Calculated properties

| Formula | Symmetry | Functional | Result |
|---|---|---|---|
| AlTiSbO6 | P4_2nm, No. 102 | r2SCAN+U | crystal density 5.25 g/cm^3; ΔE vs. competing phases 5 meV/atom |
| YMn2H | C2/m, No. 12 | r2SCAN | crystal density 5.26 g/cm^3; ΔE vs. competing phases 199 meV/atom; cohesive energy of the solid 3.39 eV/atom; Fermi-level density of states 0.59 per eV per atom |
| SbAsTe3 | R3m, No. 160 | r2SCAN+rVV10 | crystal density 6.31 g/cm^3; ΔE vs. competing phases 15 meV/atom; cohesive energy of the solid 2.73 eV/atom |
| Co2AuO4H | R-3m, No. 166 | r2SCAN+U | crystal density 8.49 g/cm^3; ΔE vs. competing phases 5 meV/atom |
| ZnZrTe | P4/nmm, No. 129 | r2SCAN+rVV10 | crystal density 7.26 g/cm^3; ΔE vs. competing phases 238 meV/atom; cohesive energy of the solid 3.90 eV/atom; Fermi-level density of states 0.83 per eV per atom |
| AlSi2P | R3m, No. 160 | r2SCAN+rVV10 | crystal density 2.33 g/cm^3; ΔE vs. competing phases 50 meV/atom; cohesive energy of the solid 4.55 eV/atom |
| LaCdPO | P4/nmm, No. 129 | r2SCAN | crystal density 6.21 g/cm^3; ΔE vs. competing phases 8 meV/atom; cohesive energy of the solid 4.79 eV/atom |
| Sc3SnN | Pm-3m, No. 221 | PBEsol | crystal density 5.20 g/cm^3; ΔE vs. competing phases -44 meV/atom; Fermi-level density of states 0.57 per eV per atom |